{"formula": "a single Cu adatom on Cu(100) with a quarter monolayer of S", "xc": "transition-state theory on PBEsol with r2SCAN+rVV10's prefactor", "remark": "not checked against measurements; the added element's arrangement is assumed", "per-path rate constant for hopping in the lowest-barrier direction at 25 °C [s⁻¹]": 0.066, "per-path rate constant for hopping in the lowest-barrier direction at 100 °C [s⁻¹]": 40, "per-path rate constant for hopping in the lowest-barrier direction at 250 °C [s⁻¹]": 61000, "per-path rate constant for hopping in the lowest-barrier direction at 400 °C [s⁻¹]": 3.5e+06}